trigonal RuMnCsCl6 (#149) by r2SCAN+U+rVV10 -> atomic volume 30.1 Å³ per atom
cubic ZnNiMgSc (#216) by DFT-r2SCAN -> G 45.2 GPa, Young's modulus 116 GPa, Poisson's ratio ν 0.28, mass per unit volume 5.01 g/cm3, bulk modulus 89.6 GPa, universal anisotropy index A^U 0.81
orthorhombic SnGaInCa (#47) by DFT-r2SCAN -> hyperbolic spectral bandwidth Δ(ħω) 0.00 eV, average interband ε₂ between 800 and 2500 nm 48
rhombohedral Ga4Rh2NiLa (#166) by DFT-r2SCAN -> formation energy per atom -0.67 eV per atom
tetragonal Al4AuAg3Ca2 (#115) by DFT-r2SCAN -> stiffness coefficient c11 107 GPa, stiffness coefficient c12 39.5 GPa, stiffness coefficient c13 66.0 GPa, stiffness coefficient c33 102 GPa, stiffness coefficient c44 28.5 GPa, stiffness coefficient c66 24.5 GPa
triclinic Nb4Fe2BaO14 (#2) by DFT-HSE06 -> calculated bandgap energy 4.00 eV
monoclinic ScPrTl2Te4 (#10) by r2SCAN+rVV10 -> n-type DOS effective mass 1.5 mₑ, CB effective density of states at room temperature 4.6e+19 per cm³, CB1–CB2 separation 0.19 eV, effective mass (holes) 0.20 mₑ, valence band DOS mass 0.20 mₑ, NV (300 K) 2.3e+18 per cm³
La2AlSi (Amm2) by DFT-r2SCAN -> closest Al–Si contact distance 2.57 angstrom, closest La–Si contact distance 3.22 angstrom, closest La–Al contact distance 3.24 angstrom